DFT results

With r2SCAN+rVV10, we obtain for ordered GeS0.5Se1.5 [P-3m1] a lowest optical phonon frequency at Γ (imaginary shown as negative) of 75.93 1/cm.

Calculations on Zr2S [P63/mmc] (+1.5% uniaxial strain along [0001], other dimensions held) with DFT-PBEsol yield a density of electronic states g(E) within roughly 0.2 eV on either side of the Fermi level of 0.478 states/eV per atom, a strain-induced change in total energy of 3.670 meV atom⁻¹ and a uniaxial normal stress (compression negative) of 3.828 GPa.

With DFT (r2SCAN), we obtain for C3SiTa4 [Pmm2] a formation energy of -0.11 eV atom⁻¹.

Calculations on As2B3Sb [I-4m2] (under 5 GPa) with DFT-PBEsol yield a cell volume per atom of 14.5 Å³/atom.